Computed values

When Ca2La4Pd3Pt3 (space group I4/mmm) is calculated with HISS, the volume is 24.0 Å³/atom.
When Sr2BiBr (space group R-3m) is calculated with GGA-PBEsol, the volume is 36.3 Å³/atom.
We ran r2SCAN meta-GGA on SrMgYWO6 (space group Cm) and found that its volume is 12.9 Å³/atom.
When Cu5Sn (space group F-43m) is calculated with DFT-LDA, the volume is 12.7 Å³/atom.